DFT results

| crystal | symmetry | system | theory | result |
|---|---|---|---|---|
| 1T-PtSe2 | P-3m1 | - | r2SCAN+rVV10 | density of states within about 0.2 eV of the Fermi energy 0.142 states/eV per atom; energy per atom referenced to the P21/c structure -120.2 meV per atom |
| Mn6NiBi2 | P-62m | -3% biaxial strain in the (10-10) plane | rev-vdW-DF2 | density of states within about 0.2 eV of the Fermi energy 0.585 states/eV per atom; largest single-site spin moment (m_max) 3.606 Bohr magnetons |